Calculated properties

Within learned potential, on a structure that it relaxed and DFT didn't, the (001) face of Fe2Al3 (No. 139) (slab: large) is found to have a ΔE_H* (MLFF energy and relaxation, not DFT-relaxed) of -0.17 eV, a CH3 adsorption energy from a machine learning potential (structure relaxed with that potential, not DFT) of 0.17 eV and an E_ads(H) − E_ads(CH3) (ML potential energies and geometry, not DFT-relaxed) of -0.35 eV.
The (110) face of Sc3Ni6Ge2 (No. 229) was studied in learned potential, on a structure that it relaxed and DFT didn't, where its ΔE_H* (MLFF energy and relaxation, not DFT-relaxed) equals -1.19 eV, its CH3 adsorption energy from a machine learning potential (structure relaxed with that potential, not DFT) equals -0.29 eV and its E_ads(H) − E_ads(CH3) (ML potential energies and geometry, not DFT-relaxed) equals -0.89 eV.
The (001) face of MnZnGe (No. 129) (slab: large) was studied in learned potential, on a structure that it relaxed and DFT didn't, where its ΔE_H* (MLFF energy and relaxation, not DFT-relaxed) equals -0.07 eV, its ΔE_N* (MLFF energy and relaxation, not DFT-relaxed) equals 1.12 eV and its ΔE_H* − ΔE_N* (ML potential, geometry relaxed by the same potential and not by DFT) equals -1.181 eV.
The (001) surface of Ba3Ir2O7 (I4/mmm) (slab: large) was studied in learned potential, on a structure that it relaxed and DFT didn't, where its ΔE_H* (MLFF energy and relaxation, not DFT-relaxed) equals 0.366 eV, its CO adsorption energy from a machine learning potential (structure relaxed with that potential, not DFT) equals -0.21 eV and its E_ads(H) − E_ads(CO) (ML potential energies and geometry, not DFT-relaxed) equals 0.57 eV.
The (11-21) face of ZnRu2O6 (No. 150) (slab: large) was studied in learned potential, on a structure that it relaxed and DFT didn't, where its ΔE_H* (MLFF energy and relaxation, not DFT-relaxed) equals -2.10 eV.
Within learned potential, on a structure that it relaxed and DFT didn't, the (211) face of pyrochlore Mn2In2O7 is found to have a ΔE_H* (MLFF energy and relaxation, not DFT-relaxed) of -2.66 eV.